First-principles data

| Crystal | Symmetry | System | Theory | Remark | Work function [eV] |
|---|---|---|---|---|---|
| PtCuAl3 | P3m1 | (11-20) surface, 8.4 Å film | AM05 | - | 4.46 |
| (001)-oriented monoclinic Ba₂InTe₄ surface | P2₁/m | 9.3 Å film | HISS | doubtful | 3.30 |